hexagonal La2O3 (space group P-3m1), complex formed by a zirconium atom occupying a lanthanum lattice site and a hydrogen interstitial defect, charge +1, spin 1/2, about C1 symmetry, nucleus: La with 7 O at 2.35 to 2.73 Å, 3.44 Å from the atom with the most spin / r2SCAN on HSE06 geometries (remark: hardly checked against measurements for such a metal; this charge is never the stable one; the isotropic part lacks core polarization) / A_iso(¹³⁹La): 54.3 MHz / lanthanum-139 axial hyperfine parameter b (with A∥ = a + 2b): 4.68 MHz